## LiMn2Hg in Fm-3m
r²SCAN results
maximum local moment m_max: 4.27 Bohr magnetons
μ_0M: 0.00 T
magnitude of the spin polarization at the Fermi level: 0.00 %
FM stabilisation energy against the most favourable competing order: -62 meV per magnetic atom